DFT results

Na₂CsSb [No. 225], compare: structure; BEEF-vdW against the same structure; BEEF-vdW energy relative to the lower-energy structure reported in its trial 77 meV atom⁻¹
CsVS₂O₈ [No. 147]; r²SCAN+U; E_f -1.99 eV atom⁻¹
SrIn2Se4 [Cccm]; HSE06 hybrid DFT; calculated bandgap 2.62 eV
BiO₂ (bismuth dioxide) [No. 15]; vdW-DF-cx; E_f -1.09 eV atom⁻¹